Simulation summary

Crystal	Symmetry	Theory	Result
MnTl3K4O8	No. 12	r2SCAN	nearest neighbours (Mn–O) 1.92 Å; nearest neighbours (Tl–O) 2.22 Å; nearest neighbours (K–O) 2.63 Å
Mg3Pd2Cu	Cmmm	r2SCAN	nearest neighbours (Mg–Pd) 2.71 Å; nearest neighbours (Mg–Cu) 2.73 Å